r2SCAN gives orthorhombic AgMoO2(AsO4) (space group Pna21, no. 33) a magnetic moment of 0.00 μB per atom. r2SCAN+rVV10 gives ScPtP (space group P63mc) a magnetic moment of 0.00 μB per atom. r2SCAN+rVV10 gives tetragonal CaScGe (space group P4/nmm, no. 129) a magnetic moment of 0.33 μB per atom. r2SCAN predicts that trigonal PbSO4 (space group P3221, no. 154) has a magnetic moment of 0.00 μB per atom. r2SCAN+rVV10 predicts that HfCuSi2 (space group P4/nmm) has a magnetic moment of 0.00 μB per atom. r2SCAN+rVV10 predicts that tetragonal HfCuGeAs (space group P4/nmm, no. 129) has a magnetic moment of 0.00 μB per atom. r2SCAN+rVV10 gives monoclinic Li3Br3(ClO2)2 (space group P2, no. 3) a magnetic moment of 0.00 μB per atom. r2SCAN+rVV10 predicts that orthorhombic Cs2AgNbS4 (space group Fddd, no. 70) has a magnetic moment of 0.00 μB per atom. r2SCAN+rVV10 gives orthorhombic Sr2SnSe3 (space group Pnma, no. 62) a magnetic moment of 0.00 μB per atom. r2SCAN+rVV10 predicts that rhombohedral ZnInSbTe (space group R3m, no. 160) has a magnetic moment of 0.00 μB per atom. r2SCAN+rVV10 gives orthorhombic CsIO2 (space group Amm2, no. 38) a magnetic moment of 0.00 μB per atom. r2SCAN gives cubic MgPdBi (space group F-43m, no. 216) a magnetic moment of 0.00 μB per atom. HSE06 gives monoclinic Li5CdO3 (space group P2/c, no. 13) a magnetic moment of 0.00 μB per atom. PBE predicts that rhombohedral Cu3TaSe3S (space group R3m, no. 160) has a magnetic moment of 0.00 μB per atom. r2SCAN+rVV10 predicts that BaSrCdSb2 (space group Cmc21) has a magnetic moment of 0.00 μB per atom. r2SCAN predicts that rhombohedral RbCu4PoS2 (space group R-3m, no. 166) has a magnetic moment of 0.00 μB per atom.